First-principles data

Task: estimate the r²SCAN result for BaMg$_2$Cu in R3m (fixed BaMg$_2$Au cell).
Answer: calculated band gap 0.00 eV

Q: What does HISS give for Mo$_2$WAl$_9$ in Fmmm?
A: The calculated band gap is 0.00 eV.

Q: What does AM05 give for ordered HfSi$_{0.75}$Ge$_{0.25}$ in Pm?
A: The calculated band gap is 0.00 eV.

Q: What does PBEsol give for Ba4Cu2AsP in P2/m?
A: The calculated band gap is 0.56 eV.

Q: What does HSE06 give for BaMg$_2$P$_2$O$_8$ in P$\bar{3}$?
A: The calculated band gap is 6.68 eV.

Task: estimate the r2SCAN+SOC result for BiBr3 in C2/m.
Answer: calculated band gap 2.15 eV

Task: estimate the HSE06 result for half-Heusler ErPtBi (+2% equibiaxial strain in (001), other strain components zero).
Answer: calculated band gap 0.00 eV

Q: What does DD-r2SCANH give for AgTlI$_2$ in I4/mcm (P = 2 GPa)?
A: The calculated band gap is 2.40 eV.